AgSe (Pbca), (010) surface by r²SCAN -> surface energy 0.28 J/m²